Relaxed structures from a DFT study of interstitial Zn at the Sb core of the 30° Shockley partial in GaSb (F-43m)

They can include metastable forms and reference structures, such as a clean host or a free molecule. Learned potentials proposed many of the starting structures, and made any amorphous part.

The defect in the dipole's cell (Ga288Sb288Zn, charge +2), relaxed in r2SCAN:
577
Lattice="23.1983 -21.2788 1.0439 21.9976 21.2788 -0.9209 0 0 17.3492" pbc="T T T"
Sb 13.517 10.179 -0.389
Ga 16.041 11.051 -0.252
Ga 31.079 11.081 -0.315
Sb 18.602 6.637 -0.2
Sb 26.132 6.629 -0.167
Ga 21.113 7.512 -0.166
Ga 28.628 7.511 -0.224
Sb 21.086 10.171 -0.182
Sb 28.595 10.166 -0.231
Ga 23.593 11.05 -0.178
Sb 16.067 13.717 -0.221
Ga 18.589 14.593 -0.15
Ga 26.102 14.595 -0.172
Sb 23.711 3.088 -0.079
Ga 18.668 3.98 -0.126
Ga 26.205 3.974 -0.106
Sb 23.599 13.711 -0.14
Sb 18.655 17.254 -0.057
Sb 26.14 17.257 -0.09
Ga 16.364 0.446 0.049
Ga 21.174 18.152 -0.032
Zn 9.958 -0.696 0.064
Sb 13.89 -0.471 0.136
Ga 23.835 0.434 0.053
Ga 14.02 -3.126 0.294
Ga 29.07 -3.097 0.267
Sb 31.694 -7.506 0.435
Sb 34.226 -3.882 0.435
Ga 11.576 -6.711 0.479
Ga 34.211 -6.568 0.536
Sb 11.56 -4.066 0.49
Sb 9.075 -7.56 0.639
Ga 6.643 -3.134 0.775
Ga 36.769 -3.042 0.929
Sb 6.782 -0.451 0.952
Ga 4.299 0.473 1.011
Sb 44.577 -0.459 1.192
Ga 42.105 0.448 1.258
Sb 4.576 3.121 1.3
Sb 36.932 -0.398 1.417
Ga 7.125 3.989 1.374
Sb 7.186 6.651 1.477
Ga 37.317 4.053 1.625
Sb 37.359 6.691 1.664
Ga 9.723 7.497 1.69
Sb 12.351 3.047 1.847
Sb 34.833 3.216 1.829
Ga 32.364 7.57 1.799
Sb 32.341 10.211 1.824
Ga 12.257 11.095 1.753
Sb 14.808 6.634 1.864
Sb 29.889 6.639 1.935
Sb 17.309 10.176 1.931
Ga 27.339 11.035 1.948
Ga 14.864 3.973 1.953
Ga 29.951 3.982 2.006
Sb 22.371 6.626 2.011
Ga 17.327 7.515 1.954
Ga 24.873 7.503 2.002
Sb 24.84 10.159 1.989
Ga 19.824 11.053 1.983
Sb 19.841 13.715 2.022
Sb 27.327 13.688 1.984
Ga 22.352 14.599 2.038
Sb 32.522 -0.44 2.13
Sb 19.939 3.092 2.065
Sb 27.466 3.09 2.066
Ga 22.443 3.97 2.076
Sb 22.408 17.259 2.129
Ga 24.917 18.159 2.105
Sb 25.135 -0.452 2.21
Ga 20.077 0.44 2.227
Ga 27.628 0.435 2.168
Ga 22.763 -17.263 2.348
Sb 17.582 -0.446 2.261
Ga 12.708 0.446 2.329
Sb 20.261 -18.166 2.386
Sb 22.836 -14.608 2.435
Ga 25.346 -13.72 2.445
Ga 22.836 -6.64 2.442
Sb 22.774 -3.984 2.37
Ga 17.744 -3.099 2.389
Ga 25.278 -3.106 2.375
Ga 17.851 -13.708 2.498
Sb 17.858 -11.057 2.523
Sb 25.373 -11.063 2.476
Ga 20.356 -10.176 2.476
Ga 27.889 -10.186 2.522
Sb 20.334 -7.521 2.456
Sb 27.882 -7.527 2.495
Ga 15.31 -6.653 2.529
Sb 15.259 -3.998 2.472
Sb 30.355 -3.982 2.477
Ga 32.863 -3.057 2.531
Ga 12.842 -10.19 2.643
Ga 30.397 -6.642 2.577
Sb 10.325 -0.659 2.559
Sb 32.944 -11.101 2.685
Sb 12.817 -7.538 2.659
Sb 35.476 -7.504 2.739
Ga 10.332 -3.287 2.73
Ga 34.807 0.704 2.668
Ga 7.821 -6.719 2.836
Sb 7.83 -4.078 2.914
Ga 38.007 -6.657 2.98
Sb 38.062 -3.994 3.073
Ga 40.608 -3.13 3.162
Sb 3.089 -0.449 3.192
Ga 8.021 0.491 3.177
Ga 0.602 0.456 3.269
Sb 40.879 -0.475 3.408
Ga 38.411 0.39 3.519
Sb 8.408 3.105 3.559
Sb 38.539 3.08 3.738
Ga 36.11 7.571 3.842
Ga 10.99 3.891 3.937
Sb 10.991 6.579 3.898
Ga 33.629 4.172 3.987
Sb 33.592 6.78 3.981
Ga 13.513 7.501 4.006
Sb 13.515 10.18 3.95
Ga 31.093 11.051 4.023
Sb 18.597 6.631 4.139
Ga 28.635 7.515 4.111
Sb 28.597 10.167 4.106
Ga 16.037 11.059 4.087
Sb 16.058 13.727 4.12
Sb 16.154 3.086 4.163
Sb 31.212 3.091 4.158
Ga 18.666 3.974 4.215
Ga 26.206 3.968 4.229
Sb 26.14 6.625 4.167
Ga 21.108 7.508 4.172
Sb 21.083 10.167 4.154
Ga 23.59 11.047 4.16
Sb 23.598 13.708 4.197
Ga 18.581 14.596 4.193
Ga 26.1 14.592 4.169
Ga 31.282 0.408 4.309
Sb 23.713 3.088 4.254
Sb 18.64 17.257 4.293
Sb 26.143 17.253 4.253
Ga 21.159 18.154 4.309
Sb 28.812 -0.456 4.389
Sb 21.384 -0.448 4.384
Ga 16.334 0.441 4.439
Ga 23.874 0.434 4.366
Sb 24.002 -18.159 4.51
Ga 26.523 -17.261 4.523
Ga 21.509 -3.102 4.525
Ga 19.019 -17.272 4.57
Sb 19.088 -14.614 4.649
Sb 26.6 -14.604 4.614
Ga 21.586 -13.723 4.61
Sb 21.606 -11.065 4.641
Ga 24.111 -10.182 4.64
Sb 24.095 -7.525 4.619
Ga 26.606 -6.651 4.648
Ga 19.077 -6.643 4.623
Sb 19.016 -3.988 4.553
Sb 26.549 -3.994 4.566
Ga 29.056 -3.102 4.609
Sb 13.846 -0.473 4.565
Ga 29.124 -13.725 4.682
Sb 29.16 -11.061 4.705
Ga 16.605 -10.18 4.699
Sb 16.582 -7.53 4.682
Ga 14.016 -3.127 4.652
Sb 14.114 -11.071 4.782
Ga 31.685 -10.181 4.827
Sb 31.699 -7.504 4.77
Sb 34.245 -3.884 4.768
Ga 11.569 -6.697 4.867
Ga 34.219 -6.569 4.869
Sb 11.554 -4.047 4.917
Sb 9.077 -7.581 4.983
Ga 6.649 -3.142 5.124
Ga 36.811 -3.085 5.245
Ga 34.89 0.7 5.181
Sb 6.812 -0.473 5.314
Ga 4.345 0.467 5.377
Sb 44.523 -0.455 5.542
Ga 42.038 0.449 5.632
Sb 4.581 3.121 5.643
Sb 37.172 -0.467 5.7
Ga 7.122 4.004 5.718
Sb 7.184 6.661 5.818
Ga 37.342 4.06 5.913
Sb 37.367 6.696 5.987
Ga 9.721 7.504 6.029
Sb 34.873 3.197 6.079
Ga 12.255 11.098 6.091
Sb 12.317 3.021 6.191
Sb 14.796 6.616 6.204
Ga 32.356 7.571 6.186
Sb 32.342 10.207 6.187
Ga 14.845 3.948 6.292
Ga 29.942 3.982 6.306
Sb 22.376 6.627 6.346
Sb 29.882 6.638 6.275
Ga 17.317 7.504 6.291
Ga 24.878 7.503 6.335
Sb 17.304 10.167 6.265
Sb 24.84 10.158 6.325
Ga 19.82 11.044 6.32
Ga 27.339 11.032 6.287
Sb 27.325 13.683 6.326
Sb 32.743 -0.382 6.414
Sb 19.952 3.093 6.4
Sb 27.459 3.087 6.405
Ga 22.451 3.972 6.413
Sb 19.839 13.705 6.356
Ga 22.347 14.592 6.373
Ga 24.905 18.156 6.438
Ga 20.144 0.443 6.542
Ga 27.58 0.433 6.546
Sb 22.401 17.252 6.46
Sb 17.67 -0.457 6.567
Sb 25.102 -0.457 6.568
Sb 20.248 -18.165 6.728
Ga 22.755 -17.263 6.688
Sb 22.772 -3.988 6.707
Ga 17.769 -3.112 6.721
Ga 25.274 -3.109 6.713
Sb 22.831 -14.606 6.773
Ga 17.858 -13.706 6.827
Ga 25.342 -13.716 6.782
Sb 25.374 -11.057 6.813
Ga 20.357 -10.176 6.812
Sb 20.333 -7.522 6.794
Sb 27.891 -7.517 6.831
Ga 22.834 -6.643 6.78
Sb 15.289 -4.017 6.802
Sb 30.378 -3.959 6.809
Ga 12.566 0.413 6.757
Sb 17.86 -11.057 6.858
Ga 27.892 -10.179 6.863
Ga 15.331 -6.671 6.862
Ga 30.41 -6.625 6.91
Ga 32.892 -3.018 6.853
Sb 32.943 -11.096 7.024
Ga 12.86 -10.247 6.971
Sb 12.857 -7.613 6.972
Sb 35.471 -7.501 7.081
Ga 7.82 -6.727 7.172
Ga 10.307 -3.264 7.153
Ga 37.999 -6.653 7.33
Sb 7.816 -4.087 7.269
Sb 38.042 -3.988 7.439
Ga 40.581 -3.115 7.51
Sb 3.058 -0.451 7.506
Ga 7.935 0.481 7.545
Ga 0.595 0.463 7.581
Sb 10.29 -0.672 7.771
Sb 40.76 -0.45 7.791
Ga 38.271 0.484 7.948
Sb 8.389 3.095 7.898
Sb 38.506 3.144 8.087
Sb 10.984 6.582 8.237
Ga 36.118 7.541 8.183
Ga 10.977 3.896 8.276
Ga 33.643 4.005 8.302
Sb 33.628 6.66 8.308
Ga 13.508 7.5 8.343
Sb 13.514 10.178 8.286
Sb 28.593 10.156 8.445
Ga 16.038 11.05 8.423
Ga 31.078 11.064 8.362
Sb 16.172 3.086 8.493
Sb 31.177 3.116 8.486
Ga 18.675 3.982 8.547
Sb 18.604 6.637 8.474
Sb 26.131 6.625 8.507
Ga 21.114 7.511 8.508
Ga 28.627 7.503 8.452
Sb 21.083 10.168 8.493
Ga 23.59 11.046 8.497
Sb 16.064 13.716 8.453
Sb 23.59 13.705 8.536
Ga 18.584 14.592 8.523
Ga 26.09 14.588 8.506
Ga 31.404 0.473 8.557
Sb 23.714 3.086 8.594
Ga 26.207 3.972 8.568
Sb 26.117 17.246 8.59
Sb 18.646 17.253 8.616
Ga 21.162 18.153 8.64
Sb 21.372 -0.451 8.738
Sb 28.911 -0.448 8.69
Ga 16.463 0.448 8.725
Ga 23.853 0.433 8.722
Sb 24.001 -18.156 8.845
Sb 14.018 -0.487 8.814
Ga 19.012 -17.266 8.912
Ga 26.521 -17.253 8.857
Sb 26.598 -14.598 8.95
Ga 21.581 -13.72 8.949
Sb 19.023 -3.995 8.896
Sb 26.557 -3.985 8.902
Ga 21.513 -3.105 8.866
Ga 29.068 -3.098 8.94
Sb 19.08 -14.608 8.989
Ga 29.124 -13.726 9.025
Sb 21.606 -11.062 8.979
Sb 29.158 -11.061 9.045
Ga 16.604 -10.196 9.038
Ga 24.112 -10.179 8.978
Sb 16.584 -7.544 9.025
Sb 24.1 -7.521 8.956
Ga 19.077 -6.65 8.964
Ga 26.611 -6.643 8.984
Ga 14.042 -3.151 8.975
Sb 14.113 -11.096 9.129
Sb 31.693 -7.502 9.11
Sb 34.227 -3.879 9.109
Ga 31.683 -10.179 9.165
Ga 11.613 -6.834 9.171
Ga 34.211 -6.565 9.21
Sb 11.631 -4.22 9.19
Sb 9.08 -7.582 9.317
Ga 6.607 -3.129 9.455
Ga 36.77 -3.039 9.603
Sb 6.638 -0.453 9.64
Ga 4.202 0.489 9.725
Sb 44.551 -0.457 9.856
Ga 42.086 0.451 9.927
Sb 4.562 3.127 9.984
Sb 36.936 -0.395 10.09
Ga 7.122 3.987 10.063
Sb 7.18 6.65 10.162
Ga 37.318 4.052 10.302
Sb 37.359 6.689 10.345
Ga 9.717 7.502 10.368
Ga 12.255 11.096 10.427
Sb 12.364 3.042 10.503
Sb 34.833 3.215 10.505
Sb 14.812 6.634 10.535
Ga 32.363 7.56 10.475
Sb 32.345 10.198 10.5
Ga 14.872 3.974 10.622
Sb 29.888 6.632 10.611
Ga 17.329 7.516 10.628
Sb 17.308 10.176 10.605
Ga 27.341 11.038 10.62
Sb 10.365 -0.682 10.724
Sb 19.95 3.094 10.737
Sb 27.465 3.087 10.741
Ga 22.45 3.974 10.749
Ga 29.951 3.977 10.682
Sb 22.376 6.629 10.685
Ga 24.877 7.505 10.676
Sb 24.842 10.161 10.662
Ga 19.823 11.051 10.658
Sb 19.834 13.712 10.697
Sb 27.333 13.69 10.654
Ga 22.343 14.594 10.712
Sb 32.521 -0.439 10.807
Ga 27.627 0.433 10.846
Sb 22.389 17.254 10.803
Ga 24.89 18.155 10.776
Sb 17.661 -0.455 10.926
Sb 25.135 -0.453 10.891
Ga 12.745 0.435 10.93
Ga 20.134 0.444 10.899
Ga 22.754 -17.258 11.022
Sb 22.777 -3.985 11.048
Sb 20.253 -18.164 11.06
Sb 22.831 -14.604 11.11
Ga 25.34 -13.716 11.119
Sb 20.336 -7.523 11.135
Ga 22.837 -6.641 11.118
Sb 15.297 -4.02 11.138
Ga 17.774 -3.11 11.059
Ga 25.28 -3.107 11.052
Ga 17.851 -13.71 11.174
Sb 17.859 -11.06 11.202
Sb 25.37 -11.059 11.151
Ga 20.357 -10.177 11.152
Ga 27.886 -10.183 11.201
Sb 27.879 -7.524 11.171
Ga 15.332 -6.675 11.2
Sb 30.354 -3.98 11.153
Ga 32.863 -3.056 11.206
Ga 12.864 -10.256 11.323
Sb 12.863 -7.624 11.334
Ga 30.395 -6.64 11.253
Ga 10.35 -3.279 11.305
Ga 34.809 0.703 11.344
Sb 32.941 -11.098 11.361
Sb 35.475 -7.503 11.414
Ga 7.828 -6.708 11.503
Sb 7.842 -4.063 11.572
Ga 38.005 -6.657 11.655
Sb 38.06 -3.994 11.748
Ga 8.088 0.442 11.711
Ga 40.605 -3.129 11.838
Sb 2.991 -0.453 11.869
Ga 0.529 0.465 11.95
Sb 40.878 -0.474 12.086
Ga 38.411 0.39 12.198
Sb 8.44 3.061 12.216
Sb 38.537 3.08 12.417
Ga 36.114 7.562 12.531
Ga 11.011 3.886 12.599
Sb 10.996 6.575 12.566
Sb 13.516 10.181 12.623
Ga 33.63 4.17 12.665
Sb 33.593 6.778 12.658
Ga 13.516 7.503 12.676
Ga 31.094 11.052 12.693
Sb 16.168 3.093 12.829
Sb 31.212 3.09 12.835
Sb 18.603 6.636 12.812
Sb 26.14 6.626 12.842
Ga 21.112 7.512 12.845
Ga 28.635 7.515 12.785
Sb 21.086 10.17 12.828
Sb 28.598 10.167 12.779
Ga 23.592 11.049 12.834
Ga 16.038 11.06 12.762
Sb 16.057 13.728 12.795
Ga 26.099 14.592 12.836
Sb 23.713 3.088 12.931
Ga 18.675 3.981 12.885
Ga 26.206 3.969 12.905
Sb 23.597 13.708 12.869
Ga 18.579 14.596 12.869
Sb 26.136 17.251 12.914
Ga 31.281 0.408 12.987
Sb 18.636 17.257 12.97
Ga 21.154 18.154 12.988
Sb 13.921 -0.473 13.145
Sb 28.811 -0.456 13.068
Sb 21.388 -0.447 13.078
Ga 16.387 0.448 13.059
Ga 23.877 0.435 13.052
Sb 23.987 -18.155 13.186
Ga 19.016 -17.271 13.247
Ga 26.509 -17.251 13.196
Sb 19.022 -3.989 13.238
Sb 26.548 -3.992 13.245
Ga 21.514 -3.101 13.206
Sb 19.086 -14.613 13.327
Sb 26.592 -14.596 13.29
Ga 21.584 -13.722 13.288
Sb 21.604 -11.064 13.32
Ga 24.109 -10.181 13.318
Sb 24.094 -7.524 13.297
Ga 19.08 -6.643 13.304
Ga 26.604 -6.648 13.325
Ga 14.04 -3.13 13.295
Ga 29.055 -3.101 13.286
Ga 29.12 -13.724 13.36
Sb 29.158 -11.06 13.382
Ga 16.608 -10.182 13.38
Sb 16.586 -7.532 13.368
Sb 31.698 -7.504 13.446
Sb 34.244 -3.884 13.444
Sb 14.12 -11.081 13.482
Ga 31.684 -10.181 13.503
Ga 11.588 -6.736 13.488
Ga 34.218 -6.57 13.545
Sb 11.588 -4.093 13.483
Sb 9.083 -7.58 13.645
Ga 6.638 -3.139 13.775
Ga 36.811 -3.086 13.922
Sb 6.751 -0.458 13.872
Ga 34.892 0.698 13.858
Ga 4.289 0.476 14.001
Sb 44.504 -0.456 14.237
Ga 42.024 0.448 14.32
Sb 4.575 3.12 14.307
Sb 37.174 -0.469 14.379
Ga 7.133 3.974 14.367
Sb 7.19 6.641 14.484
Ga 37.342 4.059 14.596
Sb 37.367 6.695 14.675
Ga 9.725 7.493 14.697
Sb 12.357 3.036 14.844
Sb 34.873 3.196 14.756
Ga 12.255 11.095 14.765
Sb 10.226 -0.633 14.859
Sb 14.808 6.632 14.873
Ga 32.357 7.577 14.861
Sb 17.31 10.175 14.939
Sb 32.341 10.215 14.861
Ga 14.865 3.97 14.961
Ga 29.942 3.985 14.981
Sb 22.377 6.629 15.021
Sb 29.882 6.641 14.95
Ga 17.326 7.514 14.964
Ga 24.879 7.506 15.009
Sb 24.843 10.162 14.998
Ga 19.825 11.049 14.994
Ga 27.342 11.04 14.958
Sb 19.843 13.709 15.031
Sb 27.332 13.694 14.991
Ga 22.352 14.595 15.047
Sb 32.745 -0.383 15.09
Sb 19.947 3.095 15.076
Sb 27.459 3.089 15.082
Ga 22.448 3.973 15.089
Sb 22.409 17.254 15.134
Ga 24.916 18.155 15.106
Sb 17.63 -0.448 15.249
Ga 20.114 0.444 15.226
Ga 27.578 0.434 15.226
Sb 25.099 -0.455 15.253
Ga 12.631 0.413 15.29
Sb 20.244 -18.166 15.405
Ga 22.75 -17.261 15.366
Sb 22.77 -3.986 15.389
Ga 17.758 -3.102 15.395
Ga 25.272 -3.108 15.393
Sb 22.829 -14.606 15.451
Ga 17.857 -13.704 15.507
Ga 25.339 -13.714 15.46
Sb 17.859 -11.054 15.541
Sb 25.373 -11.056 15.489
Ga 20.356 -10.174 15.493
Ga 27.891 -10.177 15.538
Sb 20.331 -7.52 15.477
Sb 27.891 -7.516 15.507
Ga 15.321 -6.658 15.537
Ga 22.833 -6.641 15.459
Sb 15.275 -4.002 15.474
Sb 30.379 -3.959 15.485
Ga 32.892 -3.019 15.529
Ga 30.41 -6.625 15.586
Sb 32.944 -11.104 15.697
Ga 12.851 -10.214 15.655
Sb 12.838 -7.571 15.653
Ga 10.319 -3.208 15.656
Sb 35.47 -7.504 15.756
Ga 7.828 -6.711 15.835
Sb 7.834 -4.063 15.912
Ga 37.999 -6.655 16.006
Sb 38.042 -3.99 16.116
Ga 7.966 0.507 16.062
Ga 40.582 -3.117 16.189
Sb 3.082 -0.453 16.173
Ga 0.611 0.46 16.261
Sb 40.759 -0.453 16.479
Ga 38.271 0.48 16.63
Sb 8.419 3.097 16.558
Sb 38.508 3.139 16.766
Ga 11.011 3.887 16.938
Sb 10.992 6.575 16.907
Ga 36.112 7.561 16.862
Ga 33.644 4.009 16.977
Sb 33.627 6.666 16.983
Ga 13.515 7.501 17.015
Ga 31.406 0.476 17.231
Sb 16.16 3.092 17.169
Sb 31.178 3.119 17.161
Sb 21.346 -0.448 17.422
Sb 28.914 -0.447 17.364
Sb 24.006 -18.158 17.517
Ga 26.526 -17.256 17.526
Ga 21.5 -3.102 17.544
Ga 19.013 -17.268 17.591
Sb 26.601 -14.601 17.623
Ga 21.583 -13.721 17.627
Sb 24.101 -7.521 17.632
Ga 19.066 -6.641 17.642
Sb 19.005 -3.985 17.576
Sb 26.558 -3.985 17.578
Sb 19.082 -14.61 17.666
Ga 29.129 -13.733 17.688
Sb 21.607 -11.063 17.656
Sb 29.161 -11.066 17.715
Ga 16.597 -10.183 17.716
Ga 24.113 -10.179 17.655
Sb 16.569 -7.529 17.705
Ga 26.612 -6.643 17.659
Sb 14.101 -11.068 17.813
Ga 31.685 -10.184 17.837
